| compound | case | functional | remark | work function change upon coating (vacuum level shift, no band bending) [eV] |
|---|---|---|---|---|
| clean wurtzite ZnO(10-10) | ordered monolayer of the thiol C6HF5S (R-SH → RS* + H*, R = pentafluorophenyl, H* on a surface anion), 3.98 molecules/nm², 2 per cell | optB88-vdW on rev-vdW-DF2 geometries | this kind of calculation missed its lab check; such changes were mostly too negative | 0.89 |